Simulation summary

crystal & space group & functional & result & expt. \\
\hline
Np6 O12 Pu1 & P-1 & r²SCAN+U & electrons per atom (filled shells, Pu 5f) 5.2; band centre from the Fermi level (filled shells, Pu 5f) -0.84 eV; electrons per atom (filled shells, O 2p) 4.7; band centre from the Fermi level (filled shells, O 2p) -4.51 eV & - \\
Bi2 Pd3 Pt2 & C2/m & r2SCAN & mean Bader basin volume (Pd) 17.4 Å³; mean Bader basin volume (Pt) 19.9 Å³; mean Bader basin volume (Bi) 20.4 Å³ & - \\
Pt3Bi5Te & P2/m & r²SCAN+rVV10 & mean Bader charge (Pt) -0.79 e; mean Bader charge (Bi) 0.46 e; mean Bader charge (Te) 0.07 e & - \\
Ir2 Sb1 Sn1 & Pmc2$_{1}$ & r2SCAN & mean interband ε2 from 800 to 2500 nm 26 & - \\
Co1 Hg1 Np1 O6 & P-31c & HSE06 & theoretical least direct gap 2.03 eV; theoretical band gap with spin-orbit coupling 1.63 eV; theoretical least direct gap with spin-orbit coupling 1.63 eV & - \\
Cl8 Mn2 Pd1 & C2/m & r²SCAN+U+rVV10 shifted to the HSE06 gap & refractive index at long wavelengths 2.19; electronic permittivity 4.78; refractive index at 589 nm 2.50; birefringence at long wavelengths 0.490; birefringence at 589 nm 1.243; onset of direct absorption at 1 per μm 1.98 eV & - \\
orthorhombic Ag$_{8}$GeS$_{6}$ & - & r²SCAN shifted to the HSE06 gap & theoretical onset above band gap 0.15 eV; onset of direct absorption at 10 per μm 2.88 eV; direct absorption at 589 nm 4.6 per μm; efficiency of an ideal solar cell 0.5 μm thick by direct absorption 26.6 % & - \\
F4 Tl1 & C2/m & r²SCAN+rVV10 & mean electron mass 0.74 m_e & - \\
potassium pentachloronitrosylruthenate(II) & Pnma & r2SCAN & hole mass (along b) 5.2 m_e; hole mass (along a) 32 m_e & - \\
In2 Pd2 Y1 & P4/nmm & r2SCAN & width of hyperbolic range 0.00 eV; mean interband ε2 from 800 to 2500 nm 40 & - \\
C$_{16}$H$_{18}$ClN$_{3}$O & P-1 & r²SCAN+rVV10 & distance to the next valence band 0.01 eV & - \\
thortveitite-type manganese(II) pyroarsenate & - & r²SCAN+U shifted to the HSE06 gap & onset of direct absorption at 1 per μm 4.21 eV; theoretical onset above band gap 0.74 eV; onset of direct absorption at 10 per μm 5.09 eV; direct absorption at 589 nm 0.00 per μm; efficiency of an ideal solar cell 0.5 μm thick by direct absorption 0.3 % & - \\
Ca1 Co2 Mn4 O12 & C2 & r²SCAN+U+rVV10 & mean Bader charge (Ca) 1.65 e; mean Bader charge (Co) 1.49 e; mean Bader charge (Mn) 1.98 e; mean Bader charge (O) -1.05 e & - \\
Co1 Cu2 Mn3 O24 P6 & P1 & r²SCAN+U & bulk modulus 137 GPa & - \\
Al1 Ru2 Sb1 & Fm-3m & r2SCAN & wavelength (dip in reflectance) 400 nm; reflectance (dip in reflectance) 43 % & - \\
Ti3FePd2Al3 & P-62m & r2SCAN & plasma frequency 2.44 eV; rms Fermi velocity 2.75 ×10⁵ m/s; resistivity times mean free path 24.3 ×10⁻¹⁶ Ω m²; lowest plasma frequency 1.70 eV; highest plasma frequency 3.47 eV; resistivity times mean free path along best axis 12.4 ×10⁻¹⁶ Ω m² & - \\
BaMgGa2Sn2 & P-3m1 & r2SCAN & reflectance (450 nm) 67 %; reflectance (550 nm) 67 %; reflectance (633 nm) 63 %; reflectance (650 nm) 62 % & - \\
anatase-type stannic oxide & - & HSE06 & theoretical band gap 3.39 eV & SnO2 (rutile, P42/mnm): band gap = 3.7 eV (0 K) \\
O8 Pd7 & Pm-3 & r2SCAN & plasma frequency 2.37 eV; rms Fermi velocity 2.91 ×10⁵ m/s; resistivity times mean free path 27.4 ×10⁻¹⁶ Ω m²; spin polarisation of current -31 % & - \\
Na2 P1 Te3 & C2/m & r²SCAN+rVV10 & volume 31.8 Å³/atom & - \\
Ba2 Ca1 Cu1 F14 Fe2 & C2/c & r²SCAN+U & site moments (Cu) -0.76 μB; site moments (Fe) 4.05 μB & - \\
Ag2 Rh1 Zr1 & I4/mmm & r2SCAN & energy of formation -0.35 eV/atom & - \\
Cl8 Fe2 Ir1 & Cm & r²SCAN+U+rVV10 & mean Bader basin volume (Fe) 12.1 Å³; mean Bader basin volume (Ir) 14.7 Å³; mean Bader basin volume (Cl) 28.9 Å³ & - \\
Ca1 O6 Sn1 Ti2 & Amm2 & r2SCAN & elastic constant (C11) 208 GPa; elastic constant (C12) 100 GPa; elastic constant (C13) 75.5 GPa; elastic constant (C22) 226 GPa; elastic constant (C23) 56.2 GPa; elastic constant (C33) 85.4 GPa & - \\